Computed values

BaPbZr₂O₆ (Imm2, No. 44) | SevenNet-l3i5 (machine-learned potential) | highest zone-centre vibration of the computed cell: 766.8 cm⁻¹
Ti₅Si₂N₃ (Immm, No. 71) | PET-MAD-S 1.6 (machine-learned potential) | highest zone-centre vibration of the computed cell: 633.1 cm⁻¹